1. orthorhombic Sr3Al2Ge2 (space group Immm): r2SCAN meta-GGA r2SCAN resistivity of a square wire of width 8 nm at room temperature 56.5 uOhm cm
2. tetragonal Li4Pt4BeB (space group P4/m): r2SCAN meta-GGA (remark: relaxed again into space group P4/m) r2SCAN resistivity of a square wire of width 8 nm at room temperature 45.9 uOhm cm
3. rhombohedral La2CCl (space group R-3m): r2SCAN meta-GGA r2SCAN resistivity of a square wire of width 8 nm at room temperature 49.7 uOhm cm
4. tetragonal PrNi2Si2 (space group I4/mmm): r2SCAN meta-GGA r2SCAN resistivity of a square wire of width 8 nm at room temperature 21.3 uOhm cm
5. trigonal CsLaHg2Cd2 (space group P-3m1): r2SCAN meta-GGA r2SCAN resistivity of a square wire of width 8 nm at room temperature 56.7 uOhm cm
6. tetragonal Sc2GeS (space group I4_1/amd): r2SCAN meta-GGA r2SCAN resistivity of a square wire of width 8 nm at room temperature 62.2 uOhm cm
7. tetragonal LiPdH (space group P4/mmm): r2SCAN meta-GGA r2SCAN resistivity of a square wire of width 8 nm at room temperature 8.2 uOhm cm
8. hexagonal Pt2InBi (space group P-6m2): r2SCAN meta-GGA r2SCAN resistivity of a square wire of width 8 nm at room temperature 19.7 uOhm cm
9. hexagonal LiPt3Sn2 (space group P6/mmm): r2SCAN meta-GGA r2SCAN resistivity of a square wire of width 8 nm at room temperature 8.7 uOhm cm
10. CrB-type NbB (space group Cmcm): r2SCAN meta-GGA r2SCAN resistivity of a square wire of width 8 nm at room temperature 24.0 uOhm cm
11. hexagonal ThB2 (space group P6/mmm): r2SCAN meta-GGA r2SCAN resistivity of a square wire of width 8 nm at room temperature 24.5 uOhm cm
12. rhombohedral Ti3B4C (space group R-3m): r2SCAN meta-GGA r2SCAN resistivity of a square wire of width 8 nm at room temperature 33.9 uOhm cm
13. hexagonal CaZnSi (space group P6_3/mmc): r2SCAN meta-GGA r2SCAN resistivity of a square wire of width 8 nm at room temperature 179.1 uOhm cm
14. tetragonal CaRuGe (space group P4/nmm): r2SCAN meta-GGA r2SCAN resistivity of a square wire of width 8 nm at room temperature 56.2 uOhm cm
15. KCo2P2 (space group I4/mmm): r2SCAN meta-GGA r2SCAN resistivity of a square wire of width 8 nm at room temperature 23.0 uOhm cm
16. tetragonal Pt4ZnInSi (space group P4/mmm): r2SCAN meta-GGA r2SCAN resistivity of a square wire of width 8 nm at room temperature 12.5 uOhm cm
17. trigonal RhAuBi2 (space group P-3m1): r2SCAN meta-GGA r2SCAN resistivity of a square wire of width 8 nm at room temperature 28.0 uOhm cm
18. C15 CuBe2: r2SCAN meta-GGA r2SCAN resistivity of a square wire of width 8 nm at room temperature 22.2 uOhm cm
19. hexagonal Th3CoBe2Al3 (space group P-62m): r2SCAN meta-GGA r2SCAN resistivity of a square wire of width 8 nm at room temperature 76.4 uOhm cm
20. V2SnC MAX phase: r2SCAN meta-GGA r2SCAN resistivity of a square wire of width 8 nm at room temperature 28.3 uOhm cm
21. tetragonal Sc2ZrN3 (space group P4/nmm): r2SCAN meta-GGA r2SCAN resistivity of a square wire of width 8 nm at room temperature 32.8 uOhm cm
22. tetragonal LaRu2Si2 (space group I4/mmm): r2SCAN meta-GGA r2SCAN resistivity of a square wire of width 8 nm at room temperature 20.7 uOhm cm
23. BaPdSb (space group P-6m2): r2SCAN meta-GGA r2SCAN resistivity of a square wire of width 8 nm at room temperature 32.0 uOhm cm
24. tetragonal ThSnSe (space group P4/nmm): r2SCAN meta-GGA r2SCAN resistivity of a square wire of width 8 nm at room temperature 33.6 uOhm cm
25. Sc2IrPd (space group Fm-3m): r2SCAN meta-GGA r2SCAN resistivity of a square wire of width 8 nm at room temperature 12.4 uOhm cm
26. LuCuZnIn (space group F-43m): r2SCAN meta-GGA r2SCAN resistivity of a square wire of width 8 nm at room temperature 20.6 uOhm cm
27. Li2LaPd2 (space group I4/mmm): r2SCAN meta-GGA r2SCAN resistivity of a square wire of width 8 nm at room temperature 28.9 uOhm cm
28. cubic YRh3C (space group Pm-3m): r2SCAN meta-GGA r2SCAN resistivity of a square wire of width 8 nm at room temperature 175.1 uOhm cm
29. rhombohedral BaCu2Ga (space group R-3m): r2SCAN meta-GGA r2SCAN resistivity of a square wire of width 8 nm at room temperature 22.9 uOhm cm
30. MgRh2Tl (space group Fm-3m): r2SCAN meta-GGA r2SCAN resistivity of a square wire of width 8 nm at room temperature 24.2 uOhm cm
31. tetragonal ZrNi2Al5 (space group I4/mmm): r2SCAN meta-GGA r2SCAN resistivity of a square wire of width 8 nm at room temperature 26.1 uOhm cm
32. cubic NaCd3 (space group Pm-3m): r2SCAN meta-GGA r2SCAN resistivity of a square wire of width 8 nm at room temperature 19.9 uOhm cm